Simulation summary

The (111) surface of DyPd2Sn [Fm-3m] was studied in r²SCAN, where its surface energy equals 1.27 J/m^2.
ordered Sn0.25Ge0.75O2 [Immm] was studied in HSE, where its calculated energy gap equals 3.37 eV.
BaS3 [P-421m] was studied in r²SCAN, where its crystallographic density Dx equals 3.85 g/cm³, its formation energy ΔEcp relative to the most competing phases equals -28 meV/atom and its E_coh equals 4.01 eV per atom. Experimentally, it has a density of 3.94 g/cm³ (single crystal, X-ray density, X-ray diffraction).
Within r²SCAN, C7RuSi4V20(0 1 0) [Cmm2] is found to have a vacuum work function of 4.64 eV.
BiSc2Se(10-10) [P-6m2] was studied in r2SCAN+rVV10, where its surface energy equals 0.93 J/m^2.
Si2Y3(2 2 1) [P4/mbm] was studied in r²SCAN, where its surface energy equals 1.26 J/m^2.
Co12P7Zr2 [P-6] was studied in r²SCAN, where its lowest antisite pair formation energy equals 2.76 eV.
Within HSE, BaCuS3 [P21/c] is found to have a calculated direct band gap of 1.50 eV and a calculated SOC-corrected band gap of 1.50 eV.
The (111) surface of Pt2Cd [Fd-3m] was studied in r2SCAN+rVV10, where its surface energy equals 1.50 J/m^2.
Interstitial H in Zr3TiN4 [R-3m] was studied in GGA-PBEsol, where its binding energy of a single interstitial H atom equals -1.42 eV, its volume occupied by a single inserted H atom equals 2.8 Å3 and its change in total magnetic moment of the cell on adding one H atom equals 0.00 Bohr magnetons.
Within RPBE, the (010) surface of Mg2HfIn3 [Cmmm] is found to have a DFT-RPBE adsorption energy E_ads of H of 0.08 eV.
Within r²SCAN, GeTi2Zr [P4_2/n] (ISPIN = 1) is found to have an E_form of -0.48 eV per atom.